We ran r2SCAN+rVV10 on amorphous Ta59Al41 oxide (remark: a learned potential made the glass; this method failed its lab check; its conductivities tend to be low) and found that its AF thermal conductivity at 600 K is 0.877 W m⁻¹ K⁻¹. We ran r2SCAN+rVV10 on Si:H glass (24 at.% H, 2.329 g/cm3) (remark: a learned potential made the glass) and found that its pressure (p) is 6.2 GPa. We ran DFT (r2SCAN) on Si/Ta-doped HfO2 glass (6 cation % Si and 5 cation % Ta) (remark: a learned potential made the glass) and found that its static dielectric constant ε_0 is 18.291. When germanium-arsenic-tellurium-selenium glass (17 at.% Ge, 8 at.% As, 30 at.% Te and 45 at.% Se) is calculated with r2SCAN+rVV10 (remark: a learned potential made the glass), the density ρ is 4.692 g/cm³, the Young's modulus is 15.918 GPa, the ⟨CN⟩ is 2.473, the bond length averaged over all bonds is 2.502 angstrom and the E_form is -0.062 eV/atom.